formula, space group, case, functional, result
ScAu2Bi, "P4/mmm, tetragonal", -, DFT (r2SCAN), average volume per atom 20.8 Å3/atom
Be2SbI, "I-42d, tetragonal", -, r²SCAN+rVV10, static εr 10.4
CaIn2As2, R-3m, -, rev-vdW-DF2, formation enthalpy -0.62 eV/atom
K2Ag3BH4, "P3m1, trigonal", "wavelength: 633, thickness: 10", "r²SCAN, for the best-conducting or the mean polarisation", lowest plasmon energy (best-conducting or mean polarization) 3.10 eV; photon energy at which the imaginary part of the interband dielectric function reaches 1 (highest-conductivity polarization or polarization average) 0.34 eV
Rb2MgSnF6, "Fm-3m, cubic", -, r²SCAN+rVV10, average volume per atom 16.3 Å3/atom
baddeleyite-type titanium dioxide, -, "gap: G0W0, wavelength: 315, thickness: 500", DFT (r2SCAN), calculated Kane energy at the minimum direct band gap 0.38 eV
lithium tetrahydroberyllate, "I-4, tetragonal", -, r²SCAN+rVV10, magnetization M 0.00 μB/atom
CdI2-type hafnium diselenide, -, -, Boltzmann equation in r²SCAN+D4, "isotropic average of the lattice thermal conductivity tensor at room temperature (Boltzmann transport, r2SCAN meta-GGA) 8.18 W/m·K"
LaCBr, "C2/m, monoclinic", -, DFT-PBEsol, density 5.03 g cm⁻³; density of states at the Fermi level 0.35 per eV per atom
KPtAs, P213, -, r²SCAN+rVV10, density 6.97 g cm⁻³; energy relative to competing phases -57 meV atom⁻¹; atomisation energy per atom 3.98 eV/atom; density of states at the Fermi level 0.19 per eV per atom
Li3Cu2SbO6, C2/c, -, "r²SCAN, harmonic", "lowest zone-centre optical mode frequency calculated with r2SCAN (negative if imaginary) 79 cm-1; r2SCAN wavenumber of the highest optical mode at Γ excluding the non-analytical term 670 cm-1; lowest phonon frequency at cell-doubling wave vectors from r2SCAN (negative values denote imaginary modes) 50 cm-1; largest imaginary phonon frequency (r2SCAN, given as negative, 0 if none) 0 cm-1; highest phonon frequency calculated with r2SCAN 679 cm-1; mean phonon wavenumber at the r²SCAN level 347 cm-1"
Li4CaSn4Te7, "P-3m1, trigonal", -, r²SCAN+rVV10, calculated Kane energy at the minimum direct band gap 0.47 eV